Calculated properties

We ran LAK on r2SCAN geometries on an O atom (bonded to 2 In and 2 Ga; 2.72 Å from the defect) at an O vacancy (charge 0; the missing O was bonded to 2 In and 2 Ga; nearest metals Ga at 1.6 Å, In at 2.1 Å, Ga at 2.2 Å, In at 2.4 Å and Ga at 3.4 Å) in amorphous ternary oxide containing indium and gallium in a mole ratio of 2 to 1 (remark: such values missed their lab check; a learned potential made the glass; the structure isn't a minimum in HSE06) and found that its NQCC C_Q for ¹⁷O is 4.38 MHz.
We ran HSE06 on r2SCAN geometries on an O atom (bonded to 1 In and 3 Zn; 3.53 Å from the defect) at an O vacancy (charge +2; the missing O was bonded to 2 In and 1 Zn; nearest metals In at 2.4 Å, Zn at 2.6 Å, In at 2.8 Å, In at 3.0 Å and In at 3.1 Å) in amorphous ternary oxide containing indium and zinc in a mole ratio of 2 to 1 (remark: such values missed their lab check; a learned potential made the glass) and found that its NQCC C_Q for ¹⁷O is -1.25 MHz.
When an O atom (neighbours Ga at 1.77 Å (which has 4 O), Ga at 1.82 Å (3 O); 2.96 Å from the defect) at an O vacancy (charge 0; the missing O was bonded to 3 Ga; nearest metals Ga at 1.5 Å, Ga at 1.5 Å, Ga at 3.4 Å, Ga at 3.7 Å and Ga at 3.7 Å) in amorphous In-Ga oxide (In:Ga = 1:5) is calculated with DFT (r2SCAN) (remark: such values missed their lab check; a learned potential made the glass; includes a lasting rearrangement of the glass), the NQCC C_Q for ¹⁷O is -5.75 MHz and the electric-field-gradient (EFG) asymmetry η is 0.23.
When an O atom (bonded to 3 In and 1 Ga; 3.03 Å from the defect) at an O vacancy (charge +2; the missing O was bonded to 2 In and 1 Ga; nearest metals Ga at 2.1 Å, In at 2.5 Å, In at 2.7 Å, In at 3.1 Å and In at 3.2 Å) in amorphous In-Ga oxide (In:Ga = 3:1) is calculated with DFT (r2SCAN) (remark: such values missed their lab check; a learned potential made the glass), the NQCC C_Q for ¹⁷O is 2.12 MHz and the electric-field-gradient (EFG) asymmetry η is 0.63.
When an O atom (bonded to 2 In and 2 Ga; 3.99 Å from the defect) at an O vacancy (charge +2; the missing O was bonded to 4 In; nearest metals In at 2.1 Å, In at 2.2 Å, In at 2.2 Å, In at 2.2 Å and Ga at 3.4 Å) in amorphous ternary oxide containing indium and gallium in a mole ratio of 1 to 1 is calculated with DFT (r2SCAN) (remark: such values missed their lab check; a learned potential made the glass), the NQCC C_Q for ¹⁷O is -3.48 MHz and the electric-field-gradient (EFG) asymmetry η is 0.55.
When an O atom (bonded to 4 In; 2.80 Å from the defect) at an O vacancy (charge 0; the missing O was bonded to 2 In and 1 Zn; nearest metals In at 1.2 Å, In at 2.1 Å, Zn at 2.2 Å, Zn at 3.1 Å and In at 3.4 Å) in amorphous ternary oxide containing indium and zinc in a mole ratio of 5 to 1 is calculated with HSE06 on r2SCAN geometries (remark: such values missed their lab check; a learned potential made the glass), the NQCC C_Q for ¹⁷O is 2.34 MHz.
We ran LAK on r2SCAN geometries on an O atom (bonded to 2 In, 1 Ga and 1 Zn; 2.87 Å from the defect) at an O vacancy (charge 0; the missing O was bonded to 1 In and 2 Ga; nearest metals In at 1.5 Å, Ga at 1.6 Å, Ga at 2.4 Å, Zn at 2.7 Å and In at 3.4 Å) in amorphous In-Ga-Zn oxide (In:Ga:Zn = 3:1:1) (remark: such values missed their lab check; a learned potential made the glass) and found that its NQCC C_Q for ¹⁷O is 3.19 MHz.
We ran r2SCAN with semicore states on an O atom (bonded to 1 In and 2 Ga at 1.82 to 2.17 Å) in amorphous In-Ga-Zn oxide (In:Ga:Zn = 1:4:1) (defect-free, quenched sample 3) (remark: such values missed their lab check; a learned potential made the glass) and found that its NQCC C_Q for ¹⁷O is 4.35 MHz.
When an O atom (bonded to 1 Ga and 3 Zn; 3.10 Å from the defect) at interstitial H (charge -1; as H on metal; nearest metals Zn at 1.7 Å, Zn at 1.7 Å, Ga at 2.9 Å, Zn at 3.2 Å and Zn at 3.2 Å) in amorphous ternary oxide containing gallium and zinc in a mole ratio of 1 to 5 is calculated with DFT (r2SCAN) (remark: such values missed their lab check; a learned potential made the glass; usually not the lowest form at this charge), the NQCC C_Q for ¹⁷O is 0.98 MHz and the electric-field-gradient (EFG) asymmetry η is 0.71.
When an O atom (bonded to 2 Ga and 1 Zn; 2.86 Å from the defect) at an O vacancy (charge 0; the missing O was bonded to 3 Ga; nearest metals Ga at 1.5 Å, Ga at 1.6 Å, Ga at 2.1 Å, Ga at 3.6 Å and Ga at 3.7 Å) in amorphous ternary oxide containing gallium and zinc in a mole ratio of 5 to 1 is calculated with DFT (r2SCAN) (remark: such values missed their lab check; a learned potential made the glass), the NQCC C_Q for ¹⁷O is 4.81 MHz and the electric-field-gradient (EFG) asymmetry η is 0.55.
When an O atom (bonded to 1 Ga and 2 Zn; 3.30 Å from the defect) at an O vacancy (charge 0; the missing O was bonded to 1 Ga and 3 Zn; nearest metals Ga at 1.6 Å, Zn at 1.7 Å, Zn at 1.8 Å, Zn at 2.7 Å and Zn at 3.0 Å) in a-InGaZnO (In:Ga:Zn = 1:3:6) is calculated with LAK on r2SCAN geometries (remark: such values missed their lab check; a learned potential made the glass), the NQCC C_Q for ¹⁷O is 4.11 MHz.
We ran DFT (r2SCAN) on an O atom (bonded to 3 Ga; to 3 Ga and 1 Zn without the defect; 3.88 Å from the defect) at interstitial H (charge +1; as a hydroxyl; nearest metals Ga at 2.4 Å, In at 2.5 Å, Ga at 2.5 Å, Ga at 2.8 Å and Ga at 3.0 Å) in a-InGaZnO (In:Ga:Zn = 2:3:1) (remark: such values missed their lab check; a learned potential made the glass; includes a lasting rearrangement of the glass) and found that its NQCC C_Q for ¹⁷O is 4.75 MHz and its electric-field-gradient (EFG) asymmetry η is 0.21.
We ran DFT (r2SCAN) on an O atom (bonded to 1 In and 2 Zn; 2.89 Å from the defect) at interstitial H (charge +1; as a hydroxyl; nearest metals Zn at 2.5 Å, Zn at 2.5 Å, In at 2.7 Å, In at 2.7 Å and In at 2.7 Å) in a-InGaZnO (In:Ga:Zn = 1:1:2) (remark: such values missed their lab check; a learned potential made the glass; includes a lasting rearrangement of the glass) and found that its NQCC C_Q for ¹⁷O is 5.44 MHz and its electric-field-gradient (EFG) asymmetry η is 0.81.
When an O atom (bonded to 3 In and 1 Zn; 3.76 Å from the defect) at an O vacancy with one H 3.4 Å away (charge -1; as H on metal; the missing O was bonded to 3 In and 1 Zn; the metals nearest to the vacant site are Zn at 1.6 Å, In at 1.9 Å, In at 1.9 Å, In at 2.8 Å and In at 3.4 Å) in amorphous ternary oxide containing indium and zinc in a mole ratio of 1 to 1 is calculated with HSE06 on r2SCAN geometries (remark: such values missed their lab check; a learned potential made the glass; it may ionize in a larger cell; metals trap two of the electrons, and in HSE06 such forms are almost never as stable as charge +1), the NQCC C_Q for ¹⁷O is -1.88 MHz.
When an O atom (bonded to 3 Ga at 1.84 to 1.94 Å) (the highest in coupling of 3 such) in amorphous Ga2O3 (defect-free, quenched sample 7) is calculated with LAK on r2SCAN geometries (remark: such values missed their lab check; a learned potential made the glass), the NQCC C_Q for ¹⁷O is 6.51 MHz.
When an O atom (bonded to 2 Ga and 1 Zn at 1.81 to 2.01 Å) in amorphous In-Ga-Zn oxide (In:Ga:Zn = 1:2:1) (defect-free, quenched sample 6) is calculated with LAK on r2SCAN geometries (remark: such values missed their lab check; a learned potential made the glass), the NQCC C_Q for ¹⁷O is 4.75 MHz.